At the r2SCAN level, Mg3MnNi8 (space group R3m) shows an elastic constant (C11) of 247 GPa, an elastic constant (C12) of 95.0 GPa, an elastic constant (C13) of 86.4 GPa, an elastic constant (C33) of 256 GPa, an elastic constant (C44) of 67.1 GPa and an elastic constant (C14) of -12.1 GPa.

According to r2SCAN, TiZrCa2N4 (space group P2/m) has an elastic constant (C11) of 382 GPa, an elastic constant (C12) of 95.2 GPa, an elastic constant (C13) of 76.7 GPa, an elastic constant (C22) of 377 GPa, an elastic constant (C23) of 78.2 GPa and an elastic constant (C33) of 381 GPa.

According to r2SCAN+rVV10, Cu2Cs3Br5 (space group Pnma) has an elastic constant (C44) of 4.8 GPa, an elastic constant (C55) of 6.9 GPa and an elastic constant (C66) of 6.2 GPa.

At the r2SCAN level, Cs2Sb4O11 (space group C2/m) shows an elastic constant (C11) of 148 GPa, an elastic constant (C12) of 53.3 GPa, an elastic constant (C13) of 56.9 GPa, an elastic constant (C22) of 175 GPa, an elastic constant (C23) of 51.2 GPa and an elastic constant (C33) of 172 GPa.

According to r2SCAN+U, Ti4BaO6 (space group Pmm2) has an elastic constant (C44) of 75.4 GPa, an elastic constant (C55) of 105 GPa and an elastic constant (C66) of 82.4 GPa.

At the r2SCAN+rVV10 level, Sn2BaS4 (space group Pnma) shows an elastic constant (C11) of 32.7 GPa, an elastic constant (C12) of 35.7 GPa, an elastic constant (C13) of 24.4 GPa, an elastic constant (C22) of 50.1 GPa, an elastic constant (C23) of 34.7 GPa and an elastic constant (C33) of 56.7 GPa.

At the r2SCAN+rVV10 level, (C2H10N2)(C4H2O4) (space group P-1) shows an elastic constant (C44) of 6.5 GPa, an elastic constant (C55) of 12.0 GPa, an elastic constant (C66) of 15.1 GPa, an elastic constant (C14) of -1.7 GPa, an elastic constant (C15) of 12.8 GPa and an elastic constant (C16) of -6.7 GPa.

According to r2SCAN, Sr3GaIrO7 (space group Cm) has an elastic constant (C44) of 79.0 GPa, an elastic constant (C55) of 60.4 GPa, an elastic constant (C66) of 65.5 GPa, an elastic constant (C15) of -9.9 GPa, an elastic constant (C25) of -0.9 GPa and an elastic constant (C35) of -9.5 GPa.

According to r2SCAN, Al13Zn3 (space group Amm2) has an elastic constant (C11) of 138 GPa, an elastic constant (C12) of 60.4 GPa, an elastic constant (C13) of 63.2 GPa, an elastic constant (C22) of 140 GPa, an elastic constant (C23) of 74.2 GPa and an elastic constant (C33) of 142 GPa.

According to r2SCAN+rVV10, BiSr3P (space group Pm-3m) has an elastic constant (C11) of 90.8 GPa, an elastic constant (C12) of 5.6 GPa and an elastic constant (C44) of 17.1 GPa.

According to r2SCAN, AlCo2Nd2 (space group Immm) has an elastic constant (C11) of 119 GPa, an elastic constant (C12) of 59.0 GPa, an elastic constant (C13) of 47.6 GPa, an elastic constant (C22) of 114 GPa, an elastic constant (C23) of 56.8 GPa and an elastic constant (C33) of 97.7 GPa.

According to r2SCAN, Na3Ca2BiO6 (space group Fddd) has an elastic constant (C44) of 57.6 GPa, an elastic constant (C55) of 49.0 GPa and an elastic constant (C66) of 60.0 GPa.

According to r2SCAN, Ga4RhRu3 (space group Pmmm) has an elastic constant (C11) of 344 GPa, an elastic constant (C12) of 164 GPa, an elastic constant (C13) of 162 GPa, an elastic constant (C22) of 363 GPa, an elastic constant (C23) of 143 GPa and an elastic constant (C33) of 363 GPa.

According to r2SCAN, Ta2ZrC (space group Cmmm) has an elastic constant (C44) of 2.8 GPa, an elastic constant (C55) of 77.3 GPa and an elastic constant (C66) of 107 GPa.

According to r2SCAN, Bi2MgTiO6 (space group P1) has an elastic constant (C45) of 2.1 GPa, an elastic constant (C46) of 7.1 GPa and an elastic constant (C56) of 4.5 GPa.

At the r2SCAN+U level, VZnCsP6O18 (space group P1) shows an elastic constant (C44) of 37.4 GPa, an elastic constant (C55) of 23.3 GPa, an elastic constant (C66) of 16.3 GPa, an elastic constant (C14) of -2.6 GPa, an elastic constant (C15) of -4.8 GPa and an elastic constant (C16) of 1.8 GPa.

According to r2SCAN, PtPd6Zr (space group P4/mmm) has an elastic constant (C11) of 311 GPa, an elastic constant (C12) of 99.5 GPa, an elastic constant (C13) of 168 GPa, an elastic constant (C33) of 246 GPa, an elastic constant (C44) of 86.9 GPa and an elastic constant (C66) of 34.9 GPa.

According to r2SCAN, CuCoLaSi2 (space group I-4m2) has an elastic constant (C11) of 207 GPa, an elastic constant (C12) of 52.1 GPa, an elastic constant (C13) of 81.1 GPa, an elastic constant (C33) of 186 GPa, an elastic constant (C44) of 102 GPa and an elastic constant (C66) of 81.2 GPa.

At the r2SCAN level, Cd2Na3SbO6 (space group C2/m) shows an elastic constant (C44) of 33.1 GPa, an elastic constant (C55) of 40.8 GPa, an elastic constant (C66) of 59.7 GPa, an elastic constant (C15) of 9.5 GPa, an elastic constant (C25) of -5.9 GPa and an elastic constant (C35) of -0.4 GPa.

According to r2SCAN, Al8Fe4Ca (space group I4/mmm) has an elastic constant (C11) of 252 GPa, an elastic constant (C12) of 22.8 GPa, an elastic constant (C13) of 30.5 GPa, an elastic constant (C33) of 256 GPa, an elastic constant (C44) of 63.8 GPa and an elastic constant (C66) of 67.1 GPa.

According to r2SCAN, Ba8Sr6Ir (space group R-3) has an elastic constant (C11) of 23.3 GPa, an elastic constant (C12) of 5.8 GPa, an elastic constant (C13) of 3.5 GPa, an elastic constant (C33) of 22.4 GPa, an elastic constant (C44) of 4.2 GPa and an elastic constant (C14) of -2.1 GPa.

At the r2SCAN+rVV10 level, C9H9Cl2NO (space group P-1) shows an elastic constant (C44) of 5.3 GPa, an elastic constant (C55) of 9.5 GPa, an elastic constant (C66) of 5.9 GPa, an elastic constant (C14) of 2.6 GPa, an elastic constant (C15) of 2.7 GPa and an elastic constant (C16) of 1.9 GPa.

At the r2SCAN level, Ba3(BO3)2 (space group Pnnm) shows an elastic constant (C11) of 96.5 GPa, an elastic constant (C12) of 51.2 GPa, an elastic constant (C13) of 66.5 GPa, an elastic constant (C22) of 110 GPa, an elastic constant (C23) of 39.8 GPa and an elastic constant (C33) of 104 GPa.

At the r2SCAN level, SnAuSm (space group P6_3mc) shows an elastic constant (C11) of 156 GPa, an elastic constant (C12) of 78.2 GPa, an elastic constant (C13) of 48.3 GPa, an elastic constant (C33) of 115 GPa and an elastic constant (C44) of 55.6 GPa.

At the r2SCAN+U level, SnHfNi2O6 (space group R3) shows an elastic constant (C11) of 319 GPa, an elastic constant (C12) of 147 GPa, an elastic constant (C13) of 138 GPa, an elastic constant (C33) of 281 GPa, an elastic constant (C44) of 102 GPa and an elastic constant (C14) of -6.3 GPa.

According to r2SCAN, La2Rh2In3 (space group C2/m) has an elastic constant (C11) of 128 GPa, an elastic constant (C12) of 65.0 GPa, an elastic constant (C13) of 63.5 GPa, an elastic constant (C22) of 111 GPa, an elastic constant (C23) of 69.6 GPa and an elastic constant (C33) of 107 GPa.

At the r2SCAN+rVV10 level, InZnYSe3 (space group Cmcm) shows an elastic constant (C11) of 80.8 GPa, an elastic constant (C12) of 23.3 GPa, an elastic constant (C13) of 13.8 GPa, an elastic constant (C22) of 38.5 GPa, an elastic constant (C23) of 12.7 GPa and an elastic constant (C33) of 85.2 GPa.

At the r2SCAN level, Ga4CuIr3La2 (space group P-4m2) shows an elastic constant (C11) of 153 GPa, an elastic constant (C12) of 110 GPa, an elastic constant (C13) of 121 GPa, an elastic constant (C33) of 164 GPa, an elastic constant (C44) of 32.3 GPa and an elastic constant (C66) of 4.7 GPa.

At the r2SCAN level, Nb5RhIr4 (space group P4/mmm) shows an elastic constant (C11) of 436 GPa, an elastic constant (C12) of 151 GPa, an elastic constant (C13) of 196 GPa, an elastic constant (C33) of 453 GPa, an elastic constant (C44) of 129 GPa and an elastic constant (C66) of 45.4 GPa.

According to r2SCAN, TiNi3Se2S2 (space group Cmm2) has an elastic constant (C11) of 63.0 GPa, an elastic constant (C12) of 27.2 GPa, an elastic constant (C13) of 14.7 GPa, an elastic constant (C22) of 77.3 GPa, an elastic constant (C23) of 23.4 GPa and an elastic constant (C33) of 74.7 GPa.

At the r2SCAN+rVV10 level, AuBi (space group P63/mmc) shows an elastic constant (C11) of 108 GPa, an elastic constant (C12) of 89.4 GPa, an elastic constant (C13) of 67.5 GPa, an elastic constant (C33) of 159 GPa and an elastic constant (C44) of 24.1 GPa.

At the r2SCAN+rVV10 level, C8H5Mn2NO8 (space group P-1) shows an elastic constant (C44) of 26.9 GPa, an elastic constant (C55) of 9.7 GPa, an elastic constant (C66) of 8.8 GPa, an elastic constant (C14) of -3.3 GPa, an elastic constant (C15) of 4.9 GPa and an elastic constant (C16) of 1.1 GPa.